First-principles data

Ti2Fe2RhPtAl2 (space group P-4m2), Si substituting for Al, 1 in 8 / DFT (PBEsol) / a 4.184 Å / cell length c 5.986 Å / average nearest-neighbor distance at the 8-coordinate dopant site 2.539 Å / per-atom volume change ΔV/V0 -0.265 %
Ge8SiC (space group #44), As_Si, 1 in 5 / HSE06 hybrid DFT (remark: doubtful: it includes the strain energy of another functional's geometry) / substitution energy 0.39 eV
TiAu4 (space group C2/m) / r2SCAN+SOC / density of states within about 0.4 eV of the Fermi energy 0.685 states/eV per atom
(110)-oriented Ru4CrTi3 surface (space group #123), 4.3 Å film / r2SCAN meta-GGA (remark: doubtful) / density of states within about 0.2 eV of the Fermi energy 0.855 states/eV per atom / near-EF spin polarization 38.13 % / largest local magnetic moment (spin contribution) 3.113 μB